Calculated properties

Calculations on Mg3Pt6CoNi2 [C2/m] with DFT (PBEsol) yield a mixing enthalpy with respect to Cmmm MgPt2Ni and Cmmm MgPt2Co of -1.783 meV atom⁻¹, a Voigt-Reuss-Hill Poisson ratio ν_VRH of 0.309, a polycrystalline longitudinal elastic wave velocity v_l of 4.577 km s⁻¹, a transverse sound velocity v_t of the polycrystalline aggregate of 2.408 km s⁻¹ and a Debye characteristic temperature from elastic data of 333.3 K.